Relaxed structures from a DFT study of Hf on Ga's site next to N on O's site in Ga2O3 (C2/m)

They can include metastable forms and reference structures, such as a clean host or a free molecule. Learned potentials proposed many of the starting structures, and made any amorphous part.

A periodic cell (Ga67HfNO101, charge +2), relaxed in HSE06:
170
Lattice="-3.3664 -4.563 -11.2802 -1.3865 -12.168 5.6401 -10.8923 6.084 -5.6401" pbc="T T T"
Ga -13.57 1.515 -15.267
O -13.074 -4.584 -13.475
O -13.105 -1.522 -13.491
O -13.097 1.525 -13.498
Ga -10.205 -3.051 -12.945
Ga -10.196 -0.019 -12.948
O -9.215 -4.572 -12.656
O -9.207 -1.536 -12.659
Ga -13.43 -6.092 -12.306
Ga -13.396 -3.054 -12.33
Ga -13.41 0.004 -12.333
O -5.409 -4.574 -11.652
O -11.542 0.007 -11.651
O -11.534 -6.108 -11.597
O -11.542 -3.044 -11.64
O -13.595 -7.614 -10.885
O -7.455 -6.092 -10.942
O -13.575 -4.593 -10.893
O -7.462 -3.055 -10.925
O -13.587 -1.521 -10.923
Ga -11.719 -10.647 -10.217
Ga -11.722 -7.605 -10.2
Ga -5.565 -6.091 -10.239
Ga -11.714 -4.565 -10.202
Ga -5.576 -3.054 -10.234
Ga -11.71 -1.521 -10.234
Ga -11.726 1.52 -10.236
O -9.79 1.524 -9.956
O -3.654 -6.093 -9.923
O -9.806 -4.535 -9.926
O -9.801 -1.515 -9.919
O -9.794 -7.611 -9.753
Ga -8.821 -9.174 -9.716
Ga -8.824 -6.047 -9.717
Ga -8.804 -3.024 -9.631
Ga -8.813 -0.007 -9.63
O -12.061 -12.167 -9.08
O -5.921 -7.612 -9.057
O -5.918 -4.58 -9.081
O -12.05 -3.039 -9.065
O -5.923 -1.533 -9.078
O -12.041 0.011 -9.078
O -11.938 3.086 -9.09
O -11.991 -9.11 -9.01
O -11.991 -6.106 -9
O -8.343 -12.219 -7.862
O -8.377 -9.227 -7.916
O -8.381 -5.986 -7.914
O -8.35 -2.993 -7.853
O -8.356 0.03 -7.858
Ga -5.45 -13.69 -7.293
Ga -5.429 -10.665 -7.303
Ga -5.306 -7.616 -7.326
Ga -5.459 -4.567 -7.308
Ga -11.594 -3.026 -7.291
Ga -5.483 -1.521 -7.3
Ga -11.594 0.009 -7.299
Ga -11.578 3.055 -7.286
Ga -11.637 -9.159 -7.218
Ga -11.642 -6.054 -7.211
O -4.446 -12.181 -7.002
O -10.59 -10.662 -7.004
O -4.412 -9.163 -7.004
O -4.428 -6.06 -7.012
O -10.598 -4.55 -6.99
O -4.493 -3.041 -7.011
O -10.604 -1.508 -7.007
O -10.604 1.529 -7.017
O -10.582 4.572 -7.037
Hf -8.571 -7.607 -6.765
Ga -8.681 -13.733 -6.696
Ga -8.671 -10.755 -6.689
Ga -8.685 -4.459 -6.682
Ga -2.598 -3.056 -6.711
Ga -8.697 -1.476 -6.688
Ga -8.702 1.539 -6.698
N -10.732 -7.605 -6.395
O -6.797 -13.7 -6.003
O -6.786 -10.657 -6.016
O -13.019 -9.139 -5.986
O -6.679 -7.613 -6.017
O -13.023 -6.065 -5.979
O -6.803 -4.565 -6.009
O -6.818 -1.511 -5.996
O -6.827 1.547 -6.021
O -8.844 -12.182 -5.278
O -8.765 -9.17 -5.264
O -8.771 -6.047 -5.256
O -2.716 -4.557 -5.272
O -8.857 -3.032 -5.265
O -2.794 -1.518 -5.275
O -8.863 0.011 -5.278
O -8.856 3.054 -5.306
O -11.017 -7.602 -4.922
Ga -6.951 -12.192 -4.588
Ga -13.264 -7.601 -4.642
Ga -6.977 -3.024 -4.583
Ga -6.994 0.01 -4.585
Ga -6.968 3.044 -4.602
Ga -6.886 -9.17 -4.544
Ga -6.896 -6.042 -4.534
O -5.053 -15.219 -4.271
O -5.045 -12.173 -4.267
O -5.005 -9.136 -4.271
O -5.017 -6.086 -4.265
O -11.179 -4.553 -4.298
O -5.077 -3.056 -4.257
O -11.19 -1.512 -4.261
O -5.09 0.013 -4.272
O -11.181 1.524 -4.26
Ga -4.071 -13.698 -3.971
Ga -4.037 -10.666 -3.975
Ga -10.129 -9.192 -4.034
Ga -4.023 -7.609 -3.98
Ga -10.131 -6.004 -4.02
Ga -4.05 -4.554 -3.983
Ga -10.206 -3.021 -3.962
Ga -4.135 -1.516 -3.977
Ga -10.195 0.003 -3.965
Ga -10.181 3.04 -3.989
O -7.264 -7.607 -3.452
O -7.292 -10.664 -3.427
O -7.302 -4.547 -3.409
O -7.311 -1.519 -3.42
O -7.323 1.532 -3.437
O -9.794 -9.078 -2.269
O -9.783 -6.108 -2.252
O -3.622 -13.688 -2.194
O -3.601 -10.648 -2.198
O -3.584 -7.606 -2.205
O -3.577 -4.553 -2.216
O -9.728 -3.053 -2.191
O -3.593 -1.528 -2.228
O -3.583 1.495 -2.222
Ga -6.829 -7.598 -1.659
Ga -6.849 -10.641 -1.647
Ga -6.836 -4.554 -1.636
Ga -6.851 -1.522 -1.648
O -5.882 -12.169 -1.366
O -5.85 -9.123 -1.379
O -5.84 -6.075 -1.381
O -11.983 -4.561 -1.368
O -5.856 -3.036 -1.309
Ga -3.991 -12.154 -1.06
Ga -3.919 -6.085 -1.065
Ga -3.921 -3.043 -1.068
Ga -3.929 -0.011 -1.066
Ga -3.937 -9.123 -1.045
Ga -10.072 -7.597 -1.039
Ga -10.081 -4.559 -1.031
O -2.048 -9.13 -0.358
O -8.196 -7.598 -0.388
O -2.043 -6.079 -0.362
O -2.038 -3.038 -0.363
O -8.183 -4.568 -0.337
O -4.086 -4.561 0.34
O -4.12 -10.641 0.376
O -4.094 -7.604 0.359
O -10.231 -6.069 0.36
Ga -2.23 -10.635 1.05
Ga -2.21 -7.604 1.049
Ga -2.196 -4.57 1.044
O -6.443 -6.119 1.342
O -6.451 -9.131 1.359
Ga -5.441 -7.631 1.644
Ga -5.47 -10.649 1.655
O -2.434 -12.203 2.191
O -2.536 -9.13 2.211
O -2.543 -6.082 2.209
Ga -2.074 -12.165 3.993

A periodic cell (Ga67HfNO101, charge +1, net moment 1 μB), relaxed in HSE06:
170
Lattice="-3.3664 -4.563 -11.2802 -1.3865 -12.168 5.6401 -10.8923 6.084 -5.6401" pbc="T T T"
Ga -13.559 1.518 -15.258
O -13.082 -4.575 -13.488
O -13.111 -1.521 -13.487
O -13.086 1.529 -13.487
Ga -10.199 -3.058 -12.942
Ga -10.2 -0.028 -12.946
O -9.21 -4.577 -12.65
O -9.208 -1.541 -12.651
Ga -13.438 -6.088 -12.327
Ga -13.414 -3.052 -12.333
Ga -13.414 0.009 -12.327
O -11.54 -6.099 -11.635
O -5.408 -4.57 -11.642
O -11.544 -3.044 -11.648
O -11.542 -0.006 -11.646
O -13.609 -7.61 -10.916
O -7.456 -6.09 -10.932
O -13.596 -4.569 -10.924
O -7.46 -3.051 -10.917
O -13.597 -1.52 -10.922
Ga -11.727 -10.666 -10.244
Ga -11.735 -7.606 -10.231
Ga -5.564 -6.087 -10.231
Ga -11.722 -4.548 -10.242
Ga -5.568 -3.051 -10.232
Ga -11.713 -1.512 -10.234
Ga -11.717 1.527 -10.228
O -3.653 -6.089 -9.909
O -9.81 -4.535 -9.925
O -9.799 -1.509 -9.913
O -9.795 1.527 -9.923
O -9.806 -7.607 -9.787
Ga -8.826 -9.167 -9.701
Ga -8.826 -6.047 -9.703
Ga -8.808 -3.022 -9.625
Ga -8.813 0.008 -9.619
O -12.06 -12.182 -9.077
O -12.073 -9.148 -9.096
O -5.916 -7.607 -9.052
O -12.074 -6.064 -9.094
O -5.908 -4.571 -9.075
O -12.057 -3.029 -9.078
O -5.911 -1.53 -9.074
O -12.05 0.01 -9.075
O -12.031 3.054 -9.069
O -8.348 -12.208 -7.85
O -8.33 -9.227 -7.915
O -8.332 -5.984 -7.916
O -8.35 -3.003 -7.849
O -8.345 0.021 -7.848
Ga -5.45 -13.691 -7.298
Ga -5.449 -10.658 -7.301
Ga -11.676 -9.183 -7.312
Ga -5.325 -7.607 -7.313
Ga -11.678 -6.029 -7.309
Ga -5.456 -4.559 -7.3
Ga -11.598 -3.016 -7.302
Ga -5.461 -1.521 -7.299
Ga -11.593 0.014 -7.299
Ga -11.589 3.048 -7.291
O -4.461 -12.173 -7.009
O -10.605 -10.667 -7.024
O -4.429 -9.157 -7.009
N -10.707 -7.605 -6.989
O -4.43 -6.056 -7.009
O -10.611 -4.543 -7.023
O -4.473 -3.04 -7.004
O -10.602 -1.503 -7.011
O -10.6 1.53 -7.009
O -10.595 4.567 -7.027
Hf -8.601 -7.605 -6.761
Ga -8.682 -13.725 -6.687
Ga -8.697 -10.736 -6.675
Ga -8.705 -4.475 -6.675
Ga -2.567 -3.043 -6.681
Ga -8.692 -1.485 -6.686
Ga -8.689 1.534 -6.687
O -6.795 -13.695 -6
O -6.801 -10.646 -6.006
O -12.973 -9.151 -5.985
O -6.674 -7.606 -5.991
O -12.977 -6.053 -5.984
O -6.807 -4.567 -6.005
O -6.802 -1.518 -6.001
O -6.801 1.525 -6.001
O -8.848 -12.178 -5.273
O -8.823 -9.148 -5.255
O -8.826 -6.062 -5.255
O -2.711 -4.565 -5.274
O -8.854 -3.033 -5.273
O -2.72 -1.52 -5.271
O -8.851 0.005 -5.277
O -8.848 3.042 -5.285
Ga -6.948 -12.187 -4.587
Ga -13.116 -7.601 -4.594
Ga -6.956 -3.027 -4.594
Ga -6.965 0.002 -4.59
Ga -6.962 3.034 -4.594
Ga -6.912 -9.163 -4.544
Ga -6.916 -6.052 -4.545
O -11.154 -7.6 -4.388
O -5.044 -15.216 -4.265
O -5.038 -12.173 -4.267
O -5.018 -9.139 -4.261
O -5.024 -6.082 -4.259
O -11.185 -4.556 -4.281
O -5.048 -3.045 -4.262
O -11.185 -1.516 -4.269
O -5.054 -0.002 -4.267
O -11.181 1.523 -4.262
Ga -4.057 -13.697 -3.972
Ga -4.033 -10.663 -3.975
Ga -10.201 -9.129 -3.978
Ga -4.037 -7.609 -3.981
Ga -10.204 -6.068 -3.976
Ga -4.043 -4.557 -3.98
Ga -10.204 -3.036 -3.974
Ga -4.066 -1.521 -3.982
Ga -10.194 0 -3.977
Ga -10.183 3.04 -3.985
O -7.286 -10.666 -3.423
O -7.274 -7.606 -3.445
O -7.287 -4.544 -3.424
O -7.298 -1.523 -3.433
O -7.304 1.517 -3.433
O -3.597 -13.69 -2.196
O -3.591 -10.653 -2.198
O -9.739 -9.113 -2.214
O -3.592 -7.608 -2.204
O -9.737 -6.084 -2.213
O -3.587 -4.561 -2.207
O -9.734 -3.046 -2.204
O -3.59 -1.529 -2.212
O -3.587 1.503 -2.21
Ga -6.834 -7.602 -1.656
Ga -6.842 -1.527 -1.662
Ga -6.837 -10.649 -1.644
Ga -6.836 -4.556 -1.649
O -5.857 -12.172 -1.364
O -5.85 -9.124 -1.377
O -5.846 -6.079 -1.376
O -11.987 -4.563 -1.371
O -5.851 -3.04 -1.321
Ga -3.925 -6.089 -1.058
Ga -3.922 -3.045 -1.061
Ga -3.925 -0.011 -1.059
Ga -3.955 -12.167 -1.037
Ga -3.935 -9.127 -1.045
Ga -10.075 -7.601 -1.046
Ga -10.077 -4.562 -1.045
O -2.047 -9.117 -0.363
O -8.186 -7.605 -0.372
O -2.044 -6.077 -0.363
O -8.18 -4.559 -0.357
O -2.04 -3.041 -0.352
O -4.091 -4.56 0.348
O -4.112 -10.635 0.368
O -4.098 -7.599 0.363
O -10.243 -6.091 0.353
Ga -2.207 -7.604 1.046
Ga -2.199 -4.566 1.049
Ga -2.219 -10.64 1.052
O -6.44 -9.135 1.369
O -6.447 -6.114 1.352
Ga -5.451 -10.652 1.66
Ga -5.441 -7.625 1.654
O -2.526 -12.171 2.208
O -2.544 -9.123 2.207
O -2.541 -6.082 2.205
Ga -2.084 -12.166 3.986

A periodic cell (Ga67HfNO101), relaxed in HSE06:
170
Lattice="-3.3664 -4.563 -11.2802 -1.3865 -12.168 5.6401 -10.8923 6.084 -5.6401" pbc="T T T"
Ga -13.551 1.518 -15.263
O -13.091 -4.569 -13.493
O -13.092 -1.527 -13.489
O -13.106 1.518 -13.485
Ga -10.205 -3.045 -12.949
Ga -10.209 -0.009 -12.937
O -9.216 -1.527 -12.654
O -9.21 -4.56 -12.642
Ga -13.436 -6.085 -12.331
Ga -13.438 -3.048 -12.335
Ga -13.436 -0.007 -12.328
O -11.54 -6.081 -11.653
O -11.548 -3.047 -11.651
O -5.403 -4.558 -11.644
O -11.558 -0.003 -11.645
O -13.6 -7.611 -10.926
O -7.449 -6.079 -10.95
O -13.597 -4.571 -10.927
O -7.457 -3.041 -10.934
O -13.613 -1.522 -10.921
Ga -11.714 -4.563 -10.251
Ga -11.712 -10.652 -10.231
Ga -11.722 -7.62 -10.247
Ga -5.565 -6.084 -10.235
Ga -5.56 -3.043 -10.241
Ga -11.731 -1.508 -10.246
Ga -11.729 1.524 -10.229
O -9.813 -7.625 -9.94
O -3.654 -6.083 -9.909
O -9.795 -4.556 -9.889
O -9.819 -1.495 -9.935
O -9.817 1.527 -9.905
Ga -8.823 -6.109 -9.719
Ga -8.822 -3.004 -9.685
Ga -8.806 -9.126 -9.595
Ga -8.818 0.016 -9.628
O -12.056 -12.171 -9.07
O -12.062 -9.136 -9.08
O -5.893 -7.603 -9.08
O -12.063 -6.09 -9.104
O -5.897 -4.559 -9.075
O -12.068 -3.033 -9.101
O -5.899 -1.528 -9.079
O -12.065 0.003 -9.074
O -12.075 3.04 -9.071
O -8.301 -6.154 -7.964
O -8.359 -2.941 -7.908
O -8.361 0.035 -7.853
O -8.35 -12.169 -7.84
O -8.378 -9.127 -7.816
Ga -5.449 -13.688 -7.298
Ga -5.449 -10.651 -7.296
Ga -11.596 -9.141 -7.305
Ga -5.449 -7.621 -7.3
Ga -11.669 -6.119 -7.322
Ga -5.359 -4.548 -7.319
Ga -11.663 -3.006 -7.324
Ga -5.448 -1.517 -7.304
Ga -11.601 0.012 -7.301
Ga -11.596 3.047 -7.303
O -10.704 -4.559 -7.062
O -4.456 -12.17 -7.016
O -10.611 -10.659 -7.004
O -4.447 -9.139 -7.025
O -10.63 -7.607 -7.042
O -4.448 -6.1 -7.019
O -4.419 -3.01 -7.026
O -10.619 -1.519 -7.021
O -10.609 1.527 -7.011
O -10.608 4.562 -7.003
Ga -8.684 -13.689 -6.691
Ga -8.693 -10.658 -6.673
Hf -8.683 -4.624 -6.717
Ga -2.523 -3.035 -6.69
Ga -8.698 -1.458 -6.688
Ga -8.694 1.546 -6.685
Ga -8.708 -7.636 -6.59
O -6.792 -13.693 -6.003
O -6.79 -10.673 -6
O -12.939 -9.137 -6.003
O -6.76 -7.684 -6
O -12.951 -6.085 -5.989
O -6.701 -4.461 -6.039
O -6.799 -1.501 -6.015
O -6.796 1.525 -6.005
O -8.852 -12.183 -5.273
N -8.812 -6.142 -5.268
O -2.722 -4.571 -5.277
O -8.854 -2.996 -5.259
O -2.701 -1.515 -5.281
O -8.855 0.011 -5.282
O -8.852 3.043 -5.275
O -8.855 -9.186 -5.25
Ga -6.949 -12.178 -4.595
Ga -6.937 -9.153 -4.593
Ga -13.104 -7.604 -4.579
Ga -6.921 -3.022 -4.584
Ga -6.95 0.011 -4.605
Ga -6.962 3.047 -4.59
Ga -7.016 -6.138 -4.515
O -5.033 -15.213 -4.267
O -5.03 -12.177 -4.267
O -5.024 -9.149 -4.264
O -5.075 -6.094 -4.274
O -11.193 -4.562 -4.268
O -5.021 -3.027 -4.271
O -11.192 -1.516 -4.272
O -5.036 0.006 -4.272
O -11.184 1.52 -4.275
O -11.215 -7.614 -4.249
Ga -4.042 -13.695 -3.978
Ga -4.036 -10.661 -3.975
Ga -10.211 -9.122 -3.972
Ga -4.071 -7.608 -3.983
Ga -10.17 -6.101 -4
Ga -4.076 -4.575 -3.988
Ga -10.215 -3.04 -3.968
Ga -4.037 -1.51 -3.985
Ga -10.199 0 -3.982
Ga -10.198 3.039 -3.98
O -7.281 -10.668 -3.432
O -7.255 -7.672 -3.386
O -7.254 -4.537 -3.427
O -7.28 -1.506 -3.444
O -7.295 1.52 -3.441
O -3.561 -13.679 -2.208
O -3.575 -10.651 -2.199
O -9.742 -9.115 -2.201
O -3.605 -7.607 -2.205
O -9.756 -6.084 -2.198
O -3.613 -4.571 -2.21
O -9.731 -3.041 -2.206
O -3.582 -1.516 -2.214
O -3.591 1.526 -2.212
Ga -6.836 -10.653 -1.659
Ga -6.833 -1.515 -1.67
Ga -6.82 -7.621 -1.619
Ga -6.825 -4.554 -1.647
O -5.843 -12.169 -1.368
O -5.851 -6.084 -1.356
O -11.988 -4.559 -1.368
O -5.839 -3.029 -1.369
O -5.84 -9.145 -1.339
Ga -10.073 -4.567 -1.055
Ga -3.924 -3.043 -1.062
Ga -3.919 0.003 -1.066
Ga -3.937 -12.168 -1.039
Ga -3.938 -9.129 -1.04
Ga -10.077 -7.596 -1.048
Ga -3.939 -6.084 -1.041
O -2.061 -9.109 -0.356
O -2.051 -6.079 -0.363
O -8.184 -4.567 -0.369
O -2.046 -3.044 -0.368
O -8.182 -7.608 -0.349
O -4.093 -10.643 0.369
O -4.104 -7.598 0.37
O -10.233 -6.088 0.365
O -4.101 -4.557 0.375
Ga -2.21 -4.561 1.047
Ga -2.207 -10.647 1.062
Ga -2.217 -7.598 1.054
O -6.434 -9.12 1.379
O -6.433 -6.081 1.382
Ga -5.441 -10.638 1.656
Ga -5.445 -7.6 1.668
O -2.559 -12.164 2.214
O -2.549 -9.12 2.21
O -2.55 -6.079 2.21
Ga -2.077 -12.165 3.98

A periodic cell (Ga67HfNO101, charge +2), relaxed in DD-r2SCAN (26.5% exact exchange):
170
Lattice="-3.3153 -4.5262 -11.2031 -1.3831 -12.0698 5.6015 -10.7797 6.0349 -5.6015" pbc="T T T"
Ga -13.409 1.503 -15.161
O -12.916 -4.548 -13.383
O -12.948 -1.51 -13.398
O -12.939 1.514 -13.404
Ga -10.089 -3.028 -12.857
Ga -10.08 -0.021 -12.86
O -9.101 -4.537 -12.572
O -9.094 -1.526 -12.575
Ga -13.278 -6.044 -12.222
Ga -13.245 -3.031 -12.244
Ga -13.258 0.005 -12.247
O -5.333 -4.537 -11.568
O -11.408 -3.021 -11.557
O -11.408 0.006 -11.567
O -11.398 -6.06 -11.515
O -7.366 -6.044 -10.871
O -7.373 -3.032 -10.854
O -13.441 -1.509 -10.852
O -13.447 -7.553 -10.815
O -13.428 -4.556 -10.824
Ga -5.495 -6.042 -10.168
Ga -5.505 -3.029 -10.164
Ga -11.582 -1.509 -10.164
Ga -11.596 1.506 -10.164
Ga -11.592 -10.563 -10.149
Ga -11.591 -7.545 -10.133
Ga -11.586 -4.527 -10.135
O -9.697 -4.496 -9.857
O -9.68 1.512 -9.887
O -3.603 -6.044 -9.85
O -9.692 -1.502 -9.848
O -9.682 -7.55 -9.672
Ga -8.718 -5.995 -9.651
Ga -8.716 -9.104 -9.65
Ga -8.697 -2.998 -9.564
Ga -8.706 -0.006 -9.563
O -11.939 -12.07 -9.017
O -11.87 -9.038 -8.952
O -5.857 -7.55 -8.991
O -5.851 -4.542 -9.018
O -11.928 -3.014 -9.003
O -5.858 -1.521 -9.015
O -11.918 0.011 -9.015
O -11.812 3.061 -9.026
O -11.87 -6.057 -8.942
O -8.268 -9.165 -7.866
O -8.271 -5.925 -7.864
O -8.242 -12.123 -7.808
O -8.248 -2.967 -7.799
O -8.254 0.031 -7.804
Ga -5.368 -10.579 -7.252
Ga -5.243 -7.554 -7.274
Ga -5.398 -4.529 -7.258
Ga -5.423 -1.508 -7.251
Ga -5.389 -13.579 -7.243
Ga -11.525 -9.091 -7.174
Ga -11.529 -6 -7.167
Ga -11.476 -3 -7.242
Ga -11.476 0.008 -7.249
Ga -11.46 3.03 -7.236
O -4.388 -12.083 -6.956
O -10.476 -10.576 -6.96
O -4.354 -9.09 -6.958
O -4.369 -6.009 -6.966
O -4.434 -3.015 -6.965
O -10.488 -1.496 -6.962
O -10.488 1.516 -6.971
O -10.468 4.535 -6.988
O -10.484 -4.513 -6.947
Hf -8.479 -7.546 -6.731
Ga -2.559 -3.031 -6.661
Ga -8.605 1.527 -6.652
Ga -8.583 -13.623 -6.648
Ga -8.575 -10.67 -6.642
Ga -8.589 -4.421 -6.635
Ga -8.601 -1.463 -6.641
N -10.626 -7.543 -6.361
O -6.718 -13.59 -5.957
O -6.706 -10.573 -5.97
O -6.6 -7.551 -5.971
O -6.723 -4.525 -5.963
O -6.739 -1.498 -5.951
O -6.747 1.535 -5.977
O -12.882 -9.067 -5.941
O -12.886 -6.014 -5.934
O -8.764 3.029 -5.273
O -8.752 -12.085 -5.246
O -8.674 -9.099 -5.234
O -8.68 -5.995 -5.225
O -2.681 -4.521 -5.238
O -8.766 -3.006 -5.233
O -2.756 -1.506 -5.241
O -8.771 0.012 -5.245
O -10.907 -7.541 -4.883
Ga -6.877 -12.093 -4.557
Ga -13.12 -7.54 -4.611
Ga -6.902 -3 -4.554
Ga -6.919 0.01 -4.555
Ga -6.895 3.019 -4.571
Ga -6.814 -9.096 -4.515
Ga -6.824 -5.995 -4.506
O -11.067 -4.517 -4.268
O -4.997 -15.096 -4.238
O -4.99 -12.075 -4.234
O -4.951 -9.062 -4.238
O -4.962 -6.038 -4.232
O -5.021 -3.032 -4.224
O -11.077 -1.499 -4.229
O -5.034 0.012 -4.239
O -11.068 1.513 -4.227
Ga -10.024 -9.115 -4.007
Ga -3.971 -7.548 -3.952
Ga -10.026 -5.958 -3.993
Ga -3.999 -4.519 -3.955
Ga -10.07 3.015 -3.96
Ga -4.018 -13.588 -3.943
Ga -3.985 -10.58 -3.947
Ga -10.096 -2.996 -3.935
Ga -4.081 -1.504 -3.95
Ga -10.085 0.004 -3.937
O -7.224 -10.578 -3.403
O -7.197 -7.546 -3.429
O -7.233 -4.511 -3.387
O -7.242 -1.507 -3.398
O -7.254 1.519 -3.413
O -9.69 -9.004 -2.254
O -3.572 -13.578 -2.178
O -3.553 -10.563 -2.183
O -3.535 -7.545 -2.189
O -9.68 -6.059 -2.238
O -3.528 -4.517 -2.201
O -9.622 -3.029 -2.177
O -3.544 -1.517 -2.213
O -3.533 1.482 -2.207
Ga -6.784 -10.555 -1.636
Ga -6.764 -7.536 -1.649
Ga -6.771 -4.517 -1.627
Ga -6.786 -1.51 -1.639
O -5.82 -12.071 -1.36
O -5.788 -9.049 -1.373
O -5.778 -6.025 -1.374
O -11.863 -4.524 -1.361
O -5.794 -3.012 -1.301
Ga -3.948 -12.056 -1.051
Ga -3.876 -6.037 -1.057
Ga -3.878 -3.018 -1.059
Ga -3.885 -0.012 -1.058
Ga -3.894 -9.049 -1.037
Ga -9.973 -7.535 -1.031
Ga -9.98 -4.523 -1.025
O -2.024 -9.056 -0.352
O -8.114 -7.537 -0.383
O -2.018 -6.03 -0.355
O -2.013 -3.014 -0.354
O -8.099 -4.531 -0.332
O -4.049 -4.524 0.334
O -4.083 -10.555 0.371
O -4.057 -7.542 0.354
O -10.136 -6.02 0.354
Ga -2.21 -10.548 1.043
Ga -2.191 -7.542 1.042
Ga -2.178 -4.533 1.038
O -6.386 -6.072 1.335
O -6.393 -9.058 1.353
Ga -5.415 -10.564 1.645
Ga -5.386 -7.571 1.634
O -2.417 -12.105 2.177
O -2.521 -9.056 2.197
O -2.528 -6.033 2.195
Ga -2.065 -12.066 3.966

A periodic cell (Ga67HfNO101, charge +1, net moment 1 μB), relaxed in DD-r2SCAN (26.5% exact exchange):
170
Lattice="-3.3153 -4.5262 -11.2031 -1.3831 -12.0698 5.6015 -10.7797 6.0349 -5.6015" pbc="T T T"
Ga -13.4 1.506 -15.153
O -12.927 -4.538 -13.396
O -12.957 -1.508 -13.394
O -12.931 1.519 -13.395
Ga -10.086 -3.034 -12.854
Ga -10.088 -0.029 -12.858
O -9.1 -4.54 -12.566
O -9.098 -1.529 -12.566
Ga -13.29 -6.038 -12.242
Ga -13.266 -3.027 -12.248
Ga -13.265 0.01 -12.242
O -11.409 -6.05 -11.553
O -5.336 -4.533 -11.558
O -11.414 -3.018 -11.565
O -11.412 -0.005 -11.562
O -7.37 -6.041 -10.861
O -13.453 -4.531 -10.854
O -13.454 -1.507 -10.852
O -13.466 -7.547 -10.846
O -7.375 -3.027 -10.845
Ga -11.603 -10.581 -10.177
Ga -11.609 -7.544 -10.163
Ga -5.497 -6.037 -10.16
Ga -11.597 -4.509 -10.174
Ga -5.5 -3.026 -10.162
Ga -11.587 -1.499 -10.164
Ga -11.592 1.515 -10.157
O -9.706 -4.495 -9.856
O -9.689 1.515 -9.852
O -3.606 -6.039 -9.837
O -9.694 -1.496 -9.842
O -9.7 -7.545 -9.713
Ga -8.726 -9.095 -9.637
Ga -8.725 -5.995 -9.638
Ga -8.704 -2.997 -9.558
Ga -8.709 0.008 -9.552
O -11.941 -12.083 -9.015
O -11.955 -9.075 -9.037
O -5.856 -7.545 -8.987
O -11.956 -6.013 -9.035
O -5.845 -4.532 -9.012
O -11.938 -3.004 -9.015
O -5.849 -1.517 -9.012
O -11.931 0.01 -9.012
O -11.912 3.029 -9.005
O -8.229 -9.163 -7.866
O -8.231 -5.924 -7.866
O -8.25 -12.11 -7.796
O -8.252 -2.976 -7.796
O -8.246 0.021 -7.795
Ga -5.392 -10.572 -7.251
Ga -11.568 -9.114 -7.266
Ga -5.264 -7.545 -7.262
Ga -11.57 -5.974 -7.263
Ga -5.398 -4.52 -7.25
Ga -11.484 -2.989 -7.253
Ga -5.392 -13.58 -7.249
Ga -5.404 -1.507 -7.25
Ga -11.478 0.015 -7.249
Ga -11.474 3.024 -7.241
O -4.405 -12.075 -6.964
O -10.495 -10.581 -6.98
O -4.374 -9.084 -6.964
N -10.604 -7.543 -6.954
O -4.375 -6.004 -6.963
O -10.501 -4.505 -6.979
O -4.418 -3.014 -6.959
O -10.49 -1.49 -6.966
O -10.488 1.518 -6.964
O -10.482 4.53 -6.981
Hf -8.508 -7.543 -6.725
Ga -8.588 -13.614 -6.64
Ga -8.605 -10.65 -6.628
Ga -8.613 -4.437 -6.629
Ga -2.532 -3.017 -6.633
Ga -8.599 -1.472 -6.639
Ga -8.595 1.522 -6.641
O -6.719 -13.585 -5.955
O -6.725 -10.561 -5.96
O -6.731 -4.528 -5.96
O -6.727 -1.505 -5.956
O -6.726 1.513 -5.957
O -12.839 -9.076 -5.938
O -6.597 -7.544 -5.945
O -12.844 -6.004 -5.937
O -8.76 3.018 -5.253
O -8.759 -12.081 -5.24
O -8.735 -9.077 -5.225
O -8.738 -6.009 -5.224
O -2.68 -4.527 -5.242
O -8.766 -3.006 -5.24
O -2.689 -1.507 -5.238
O -8.763 0.006 -5.245
Ga -6.877 -12.088 -4.556
Ga -12.985 -7.539 -4.561
Ga -6.886 -3.002 -4.563
Ga -6.895 0.003 -4.559
Ga -6.892 3.01 -4.563
Ga -6.842 -9.089 -4.515
Ga -6.847 -6.002 -4.516
O -11.046 -7.537 -4.346
O -4.991 -15.092 -4.233
O -4.986 -12.074 -4.234
O -4.966 -9.065 -4.228
O -4.973 -6.032 -4.226
O -11.076 -4.518 -4.249
O -4.997 -3.02 -4.229
O -11.076 -1.503 -4.237
O -5.003 -0.002 -4.235
O -11.073 1.513 -4.229
Ga -3.988 -7.548 -3.953
Ga -3.995 -4.52 -3.951
Ga -4.017 -1.508 -3.954
Ga -10.076 3.017 -3.958
Ga -4.007 -13.585 -3.944
Ga -3.984 -10.576 -3.947
Ga -10.095 -9.054 -3.95
Ga -10.098 -6.018 -3.948
Ga -10.097 -3.009 -3.946
Ga -10.088 0.002 -3.949
O -7.221 -10.58 -3.399
O -7.21 -7.544 -3.422
O -7.222 -4.507 -3.401
O -7.233 -1.509 -3.41
O -7.239 1.505 -3.408
O -3.55 -13.578 -2.181
O -3.545 -10.567 -2.182
O -9.635 -9.04 -2.199
O -3.547 -7.546 -2.189
O -9.633 -6.034 -2.197
O -3.542 -4.523 -2.192
O -9.631 -3.02 -2.189
O -3.546 -1.516 -2.197
O -3.543 1.491 -2.195
Ga -6.781 -1.514 -1.653
Ga -6.776 -10.562 -1.633
Ga -6.773 -7.54 -1.646
Ga -6.775 -4.519 -1.639
O -5.799 -12.073 -1.357
O -5.791 -9.05 -1.37
O -5.788 -6.029 -1.37
O -11.871 -4.526 -1.365
O -5.793 -3.015 -1.315
Ga -3.886 -6.04 -1.051
Ga -3.882 -3.02 -1.053
Ga -3.885 -0.01 -1.05
Ga -3.917 -12.068 -1.027
Ga -3.896 -9.053 -1.037
Ga -9.977 -7.54 -1.039
Ga -9.98 -4.524 -1.037
O -2.026 -9.043 -0.356
O -8.107 -7.544 -0.366
O -2.023 -6.027 -0.356
O -8.1 -4.521 -0.351
O -2.019 -3.016 -0.344
O -10.151 -6.041 0.346
O -4.058 -4.522 0.342
O -4.078 -10.548 0.362
O -4.065 -7.537 0.357
Ga -2.203 -10.553 1.045
Ga -2.191 -7.541 1.038
Ga -2.184 -4.528 1.042
O -6.394 -6.066 1.344
O -6.385 -9.061 1.363
Ga -5.4 -10.566 1.65
Ga -5.389 -7.564 1.644
O -2.516 -12.072 2.195
O -2.533 -9.048 2.193
O -2.53 -6.033 2.191
Ga -2.077 -12.067 3.959
